Calculated properties

According to RPBE//rev-vdW-DF2, H2* dissociation to 2 H* on Ru(0001) pre-covered with 11.8 O atoms/nm² (A = 1.02 nm²) has a reverse activation barrier from the separately adsorbed products of 0.45 eV and an energy of the transition state relative to the gas-phase reactant of 0.50 eV.
At the r²SCAN+rVV10//rev-vdW-DF2 level, the reaction Mo(PhEt)2* → Mo(cyclo[C(CHCH3)CHCHCHCHCH])(PhEt)* + H* on Mo(110) precovered with 9.1 O per nm² (1.75 nm² cell, PhEt: ethylbenzene) (remark: the same calculation in rev-vdW-DF2 missed its lab check on clean surfaces' barriers) shows a reverse activation barrier from the separately adsorbed products of 2.70 eV.
At the rev-vdW-DF2 level, NH3(ads) → NH2(ads) + H(ads) on acetylacetonate-covered Ir(111) (3.1 ligands/nm²) (1.61 nm² cell, acac: acetylacetonate) (remark: this method missed its lab check on clean surfaces' barriers; the layer rearranges into a lower form than its reference; the layer has a lower arrangement that the search missed; the search may have missed a lower arrangement of the layer) shows a reverse activation barrier from the separately adsorbed products of 0.46 eV.
According to r²SCAN+rVV10//rev-vdW-DF2, the decomposition of adsorbed CH3CCHCCH3 to adsorbed CH3CCHCCH2 and adsorbed H on aluminum-terminated θ-CuAl2(001) with 10.9 preadsorbed oxygen atoms per square nanometer (A = 1.46 nm²) (remark: the same calculation in rev-vdW-DF2 missed its lab check on clean surfaces' barriers; the surface itself rearranges; the layer rearranges into a higher form than its reference, and a lower one may exist; the layer has a lower arrangement that the search missed; the barrier may be too high, as the path starts above the reactants' lowest state; may include a further rebuilding of the surface) has a reverse activation barrier from the separately adsorbed products of 2.99 eV.